formula & space group & theory & remark & result \\
\hline
CoPd$_2$Si$_6$ (cobalt palladium silicide) & No. 164 & PET-OMat-S (machine-learned potential) & doubtful: it relaxed to a cell whose proportions differ from the given one's by over 8% & lowest q = 0 optical phonon frequency ν$_{opt}$ (minus sign if imaginary) 52.74 1/cm \\
CrCo2Al & Fm-3m & hybrid DFT (HSE06) & - & lowest q = 0 optical phonon frequency ν$_{opt}$ (minus sign if imaginary) 246.7 1/cm \\
Hg3S2Te & P63mc & Stillinger-Weber (force field) & - & lowest q = 0 optical phonon frequency ν$_{opt}$ (minus sign if imaginary) 21.51 1/cm \\
TaNbVW intermetallic & No. 216 & MACE-MPA-0 (machine-learned potential) & - & lowest q = 0 optical phonon frequency ν$_{opt}$ (minus sign if imaginary) 136.6 1/cm \\
In2GaSb3 & P3m1 & DFT (r2SCAN) & - & lowest q = 0 optical phonon frequency ν$_{opt}$ (minus sign if imaginary) 32.63 1/cm; directionally averaged lattice thermal conductivity κ$_L$ at 300 K 12.82 W m⁻¹ K⁻¹; κ$_L$ perpendicular to c at 300 K 13.19 W m⁻¹ K⁻¹; lattice thermal conductivity in the c direction at 300 K 12.08 W m⁻¹ K⁻¹; average κ$_L$ at 300 K (isotopically pure) 12.93 W m⁻¹ K⁻¹ \\
Sr$_4$Cd intermetallic & No. 221 & hybrid DFT (HSE06) & - & lowest q = 0 optical phonon frequency ν$_{opt}$ (minus sign if imaginary) 23.33 1/cm \\
Ti$_3$Pt$_2$Ga intermetallic & No. 123 & hybrid DFT (HSE06) & - & lowest q = 0 optical phonon frequency ν$_{opt}$ (minus sign if imaginary) 65.09 1/cm \\
Al$_6$N$_2$PAs$_3$ & No. 156 & MACE-MPA-0 (machine-learned potential) & - & lowest q = 0 optical phonon frequency ν$_{opt}$ (minus sign if imaginary) 47.91 1/cm \\